Task: estimate the r²SCAN+rVV10 result for the band of the antisymmetric Si-F stretch of F bonded to Si (the lower in wavenumber of 2 such; one mode per cell) at the reacting site before the step F* + SiF3* → SiF4 (earlier: SiF4 dissociates at its bond to F) on clean Ir(111) (1.0 nm² supercell) (remark: not checked against measurements).
Answer: integrated IR absorption intensity per cell, polarised along the surface normal 10 km/mol

Q: What does PBEsol give for the band of the antisymmetric C-H stretch of CH3 bonded to two Zn (the higher in wavenumber of 2 such; one mode per cell) at the reacting site after the step AlMe2* → AlMe* + Me* (earlier: AlMe3 monomer dissociates at its bond to Me) on bare amorphous InGaZnO4 (1.2 nm² supercell) (remark: not checked against measurements; one small patch, and a learned potential made the glass; the product may have lower forms)?
A: The integrated IR absorption intensity per cell, polarised along the surface normal is 0.2 km/mol.

Task: estimate the PBEsol result for the band of the bend of SiH bonded to four Mo (the higher in wavenumber of 2 such; one mode per cell) at the reacting site after the step SiH3* → SiH2* + H* (earlier: SiH4 dissociates at its bond to H) on bare Mo(110) (1.1 nm² cell) (remark: not checked against measurements; the product may have lower forms).
Answer: integrated IR absorption intensity per cell, polarised along the surface normal 2.5 km/mol

Task: estimate the r²SCAN+rVV10 result for the band of the Si-Si stretch of SiH bonded to two Cl and Si (mixed with the motion of the slab's own bonds; symmetric Si-Cl stretch of Cl bonded to Si; one mode per cell) at the reacting site after the step SiHCl3(g) → SiHCl2* + Cl* (at two neighbouring top atoms (bare Si and bare Si)) on H-terminated Si(111) (apart from the reaction site) (1.2 nm² supercell) (remark: not checked against measurements; the product may have lower forms; less sure, as it couples to atoms that were held).
Answer: integrated IR absorption intensity per cell, polarised along the surface normal 1.6 km/mol

Task: estimate the PBEsol result for the band of the O-H stretch of OH bonded to two Al (one mode per cell) at the reacting site after the step O-SiMe3* + Al2Me6 → O-Al2Me5* + SiMe4 (earlier: SiMe3(NMe2) binds at O-H and loses NMe2 as HNMe2) on hydroxylated (0001) surface of α-Al2O3 at a bridging OH coverage of 15.3 nm⁻² (1.4 nm² supercell) (remark: not checked against measurements; the product may have lower forms).
Answer: integrated IR absorption intensity per cell, polarised along the surface normal 9.1 km/mol

Q: What does r²SCAN+rVV10 give for the band of the antisymmetric Si-Cl stretch of Cl bonded to Si (one mode per cell) at the reacting site after the step N-H* + SiHCl3 → N-SiHCl2* + HCl on β-Si3N4(0001) with 6.0 NH2 and 6.0 NH per nm² (1.5 nm² cell) (remark: not checked against measurements; the product may have lower forms; less sure, as it couples to atoms that were held)?
A: The integrated IR absorption intensity per cell, polarised along the surface normal is 22 km/mol.

Task: estimate the r²SCAN+rVV10 result for the band of the antisymmetric deformation of CH3 bonded to Al and Ru (the lower in wavenumber of 2 such; one mode per cell) at the reacting site after the step AlMe3 → AlMe2* + Me* on Ru(0001), with a quarter layer of O in hcp hollows (2×2) (1.0 nm² cell) (remark: not checked against measurements; the product may have lower forms).
Answer: integrated IR absorption intensity per cell, polarised along the surface normal 0.0 km/mol

Q: What does rev-vdW-DF2 give for the band of the bend of CH bonded to two C and Cu (mixed with the bend of CH bonded to two C and Ru; the 6th highest in wavenumber of 8 such; one mode per cell) at the reacting site after the step RuCp2 → Ru(C5H5)* + C5H5* on clean Cu(111) (0.9 nm² supercell) (remark: not checked against measurements; the product may have lower forms)?
A: The integrated IR absorption intensity per cell, polarised along the surface normal is 0.9 km/mol.

Q: What does r²SCAN+rVV10 give for the band of the bend of OH bonded to Si (mixed with the Si-O stretch of OH bonded to Si; motion of the slab's own bonds; the higher in wavenumber of 2 such; 4 modes per cell) at the reacting site before the step O-SiMe3* + WF6 → O-WF5* + SiMe3F (earlier: SiMe3(NMe2) binds at O-H and loses NMe2 as HNMe2) on Q³ α-cristobalite SiO2(101) surface (4.9 SiOH nm⁻²) (1.6 nm² supercell) (remark: not checked against measurements)?
A: The integrated IR absorption intensity per cell, polarised along the surface normal is 22 km/mol.

Q: What does rev-vdW-DF2 give for the band of the antisymmetric Mo-O stretch of O bonded to Mo (one mode per cell) at the reacting site after the step N-H* + MoO2Cl2 → N-MoO2Cl* + HCl on TiN(111) with a full layer of NH in place of the next N layer (0.9 nm² supercell) (remark: not checked against measurements; an idealized termination; the product may have lower forms)?
A: The integrated IR absorption intensity per cell, polarised along the surface normal is 0.0 km/mol.

Q: What does rev-vdW-DF2 give for the band of the bend of CH bonded to two C and two Ta (mixed with the skeletal bend at CH bonded to two C and two Ta; the 8th highest in wavenumber of 9 such; one mode per cell) at the reacting site after the step RuCp2 → Ru(C5H5)* + C5H5* on bare Ta(110) (1.2 nm² cell) (remark: not checked against measurements; the product may have lower forms)?
A: The integrated IR absorption intensity per cell, polarised along the surface normal is 1.8 km/mol.

Q: What does PBEsol give for the band of the O-H stretch of OH bonded to two Hf (one mode per cell) at the reacting site after the step O-H* + MoO2Cl2 → O-MoO2Cl* + HCl on hydroxylated (001)-oriented monoclinic HfO2 surface with 7.6 × 10¹⁴ bridging OH/cm² (1.1 nm² supercell) (remark: not checked against measurements; the product may have lower forms; rough, from few k-points)?
A: The per-cell infrared absorption intensity summed over x and y in the surface plane is 8.7 km/mol.